Q: What does HISS give for NbRhBi (F-43m)?
A: The net magnetic moment μ is 0.3 μB per atom.

Task: estimate the r2SCAN+D3(BJ) result for barium calcium tantalum oxide (Ba$_{2}$CaTa$_{2}$O$_{8}$) (R$\bar{3}$m).
Answer: ⟨ε$_{∞}$⟩ 3.452, orientationally averaged refractive index in the long-wavelength limit 1.858 and optical birefringence (extraordinary minus ordinary) 0.057

Q: What does SCAN+rVV10 give for ordered Ba$_{0.5}$Ca$_{0.5}$N$_{6}$ (Pm)?
A: The volume per atom is 14 A^3/atom.

Task: estimate the DFT-PBEsol result for Ag2Sb (Fm-3m).
Answer: ΔH$_{f}$ 0.1 eV/atom

Task: estimate the DFT-PBEsol result for cobalt silver telluride (CoAgTe$_{4}$) (P2/m).
Answer: volume per atom 24 A^3/atom

Experiment gives unstrained PbTe (rocksalt, Fm-3m) a smallest direct gap of 0.32 eV (300 K).
Task: estimate the r2SCAN+rVV10 result for rock-salt PbTe (Fm-3m) (+3.6% uniaxial strain along [111], other dimensions held).
Answer: theoretical smallest valence-to-conduction band gap at the same k-point 1.043 eV

Q: What does DFT-r2SCAN give for TiNb2Al9 (P-3m1)?
A: The DOS near E$_{F}$ (about ±0.4 eV) is 0.500 states/eV per atom, the G$_{VRH}$ is 77.74 GPa, the modulus of elasticity (Hill average) is 194.0 GPa, the maximum phonon frequency at Γ (simulation cell) is 360.0 cm^-1, the ΔE$_{mix}$ vs. Pm$\bar{3}$m TiAl$_{3}$ and Pm$\bar{3}$m NbAl$_{3}$ is -0.303 meV per atom and the Voigt-Reuss-Hill Poisson ratio ν$_{VRH}$ is 0.248.

Task: estimate the r2SCAN-L result for Ba$_{4}$N$_{3}$F (Pm$\bar{3}$m).
Answer: ΔH$_{f}$ -1.0 eV/atom

Task: estimate the DFT-r2SCAN result for Ba$_{2}$Ca$_{2}$Zn$_{2}$Bi$_{3}$As (Cm).
Answer: density 6.175 g/cm³, mean NN distance 2.939 Å, lattice parameter a 17.96 Å, lattice parameter b 4.666 Å, lattice parameter c 7.625 Å and lattice parameter β (conventional cell) 91.16 °

Q: What does HSE06+BSE give for aluminum niobium oxide (AlNbO$_{4}$) (C2/c)?
A: The E$_{b}$ (lowest direct exciton) is 0.496 eV, the energy of the first bright exciton is 4.081 eV and the real part of the complex refractive index at 589 nm with excitonic effects is 2.410.

Q: What does DFT-r2SCAN give for CsKAg2O4 (C2)?
A: The lowest ω$_{opt}$(Γ) (< 0 if imaginary) is 55.94 cm^-1, the ⟨ε$_{∞}$⟩ is 3.663 and the orientationally averaged refractive index in the long-wavelength limit is 1.914.

Q: What does DFT-r2SCAN give for Zn$_{3}$SSe$_{2}$ (P3m1)?
A: The lowest ω$_{opt}$(Γ) (< 0 if imaginary) is 34.69 cm^-1.